Simulation summary

With r²SCAN+rVV10 with HSE06 band edges, we obtain for P-3m1 BaMg2As2(10-11) on R3m GeTe(11-20) a band offset VBM(BaMg2As2) − VBM(GeTe) of -0.448 eV and a band offset CBM(BaMg2As2) − CBM(GeTe) of 0.420 eV. Calculations on the TiS3(10-1)/HfSe2(0001) heterointerface with r²SCAN+rVV10 with HSE06 band edges yield a band offset VBM(TiS3) − VBM(HfSe2) of 0.285 eV and a band offset CBM(TiS3) − CBM(HfSe2) of 0.372 eV. Calculations on the cubic CsPbBr3(110)/Ge(100) heterointerface, fit 4 with r²SCAN+rVV10 with HSE06 band edges yield a band offset VBM(CsPbBr3) − VBM(Ge) of -1.15 eV and a band offset CBM(CsPbBr3) − CBM(Ge) of -0.799 eV. With r²SCAN+rVV10 with HSE06 band edges, we obtain for the TlI(010)/Y2Si2O7(010) heterointerface a band offset VBM(TlI) − VBM(Y2Si2O7) of 2.21 eV and a band offset CBM(TlI) − CBM(Y2Si2O7) of -2.16 eV. Calculations on the AgCl(100)/Ge(100) heterointerface with r²SCAN+rVV10 with HSE06 band edges yield a band offset VBM(AgCl) − VBM(Ge) of -0.892 eV and a band offset CBM(AgCl) − CBM(Ge) of 0.796 eV. Calculations on F-43m BeS(111)B on Fd-3m Si(111), fit 3 with r²SCAN+rVV10 with HSE06 band edges yield a band offset VBM(BeS) − VBM(Si) of -1.67 eV and a band offset CBM(BeS) − CBM(Si) of 1.29 eV. Calculations on the c-BN(100)/Ca3VN3(100) heterointerface with r²SCAN+rVV10 with HSE06 band edges yield a band offset VBM(BN) − VBM(Ca3VN3) of -0.398 eV and a band offset CBM(BN) − CBM(Ca3VN3) of 3.49 eV. Calculations on Pnnm RuAs2(001) on I-42d CuInS2(101) with r²SCAN+rVV10 with HSE06 band edges yield a band offset VBM(RuAs2) − VBM(CuInS2) of 0.267 eV and a band offset CBM(RuAs2) − CBM(CuInS2) of 0.0765 eV. Calculations on the hexagonal MoS2(0001)/Sb2Te3(0001) heterointerface with r²SCAN+rVV10 with HSE06 band edges yield a band offset VBM(MoS2) − VBM(Sb2Te3) of -0.876 eV and a band offset CBM(MoS2) − CBM(Sb2Te3) of 0.359 eV. Calculations on Pnma MoO3(100) on Pnma YCuS2(101) with r²SCAN+rVV10 with HSE06 band edges yield a band offset VBM(MoO3) − VBM(YCuS2) of -2.56 eV and a band offset CBM(MoO3) − CBM(YCuS2) of -2.00 eV. With r²SCAN+rVV10 with HSE06 band edges, we obtain for the CaNb2O6(110)/La2Si2O7(011) heterointerface a band offset VBM(CaNb2O6) − VBM(La2Si2O7) of -1.32 eV and a band offset CBM(CaNb2O6) − CBM(La2Si2O7) of -2.99 eV. Calculations on the Al2TiO5(010)/rhombohedral GeTe(11-20) heterointerface with r²SCAN+rVV10 with HSE06 band edges yield a band offset VBM(Al2TiO5) − VBM(GeTe) of -4.27 eV and a band offset CBM(Al2TiO5) − CBM(GeTe) of -0.250 eV. Calculations on the AlAs(110)/FeAs2(010) heterointerface with r²SCAN+rVV10 with HSE06 band edges yield a band offset VBM(AlAs) − VBM(FeAs2) of -0.286 eV and a band offset CBM(AlAs) − CBM(FeAs2) of 0.371 eV. Calculations on R-3m KLuS2(10-14) on Fm-3m PbSe(111) with r²SCAN+rVV10 with HSE06 band edges yield a band offset VBM(KLuS2) − VBM(PbSe) of -1.34 eV and a band offset CBM(KLuS2) − CBM(PbSe) of 1.63 eV. Calculations on the AgAuF4(100)/SrBi2Ta2O9(100) heterointerface with r²SCAN+rVV10 with HSE06 band edges yield a band offset VBM(AgAuF4) − VBM(SrBi2Ta2O9) of 0.523 eV and a band offset CBM(AgAuF4) − CBM(SrBi2Ta2O9) of -0.912 eV. With r²SCAN+rVV10 with HSE06 band edges, we obtain for the BiAlO3(11-20)/TiO2(100) (P42/mnm) heterointerface a band offset VBM(BiAlO3) − VBM(TiO2) of -0.0498 eV and a band offset CBM(BiAlO3) − CBM(TiO2) of 0.256 eV. Calculations on the CdF2(111)/hexagonal GaN(0001)B heterointerface, fit 2 with r²SCAN+rVV10 with HSE06 band edges yield a band offset VBM(CdF2) − VBM(GaN) of -2.72 eV and a band offset CBM(CdF2) − CBM(GaN) of -0.700 eV. With r²SCAN+rVV10 with HSE06 band edges, we obtain for the TiO2(101) (P42/mnm)/Ca2Al2O5(010) heterointerface a band offset VBM(TiO2) − VBM(Ca2Al2O5) of -0.605 eV and a band offset CBM(TiO2) − CBM(Ca2Al2O5) of -2.52 eV. With r²SCAN+rVV10 with HSE06 band edges, we obtain for the RuSe2(100)/orthorhombic BaTiO3(100) heterointerface a band offset VBM(RuSe2) − VBM(BaTiO3) of 0.892 eV and a band offset CBM(RuSe2) − CBM(BaTiO3) of -1.40 eV. With r²SCAN+rVV10 with HSE06 band edges, we obtain for the LiTa3O8(110)/ferroelectric orthorhombic ZrO2(100) heterointerface, fit 2 a band offset VBM(LiTa3O8) − VBM(ZrO2) of -0.339 eV and a band offset CBM(LiTa3O8) − CBM(ZrO2) of -0.935 eV. With r²SCAN+rVV10 with HSE06 band edges, we obtain for the Ba3As2O8(0001)/SnO2(101) heterointerface, fit 2 a band offset VBM(Ba3As2O8) − VBM(SnO2) of 2.16 eV and a band offset CBM(Ba3As2O8) − CBM(SnO2) of 5.58 eV. Calculations on the HgI2(001)/CaSc2O4(001) heterointerface with r²SCAN+rVV10 with HSE06 band edges yield a band offset VBM(HgI2) − VBM(CaSc2O4) of 0.584 eV and a band offset CBM(HgI2) − CBM(CaSc2O4) of -2.84 eV. With r²SCAN+rVV10 with HSE06 band edges, we obtain for the SrBi2O4(100)/SrAgP(10-14) heterointerface a band offset VBM(SrBi2O4) − VBM(SrAgP) of -3.38 eV and a band offset CBM(SrBi2O4) − CBM(SrAgP) of -0.788 eV. Calculations on the ZnSe(111)B/rhombohedral InSe(0001) heterointerface, fit 2 with r²SCAN+rVV10 with HSE06 band edges yield a band offset VBM(ZnSe) − VBM(InSe) of 0.379 eV and a band offset CBM(ZnSe) − CBM(InSe) of 1.60 eV.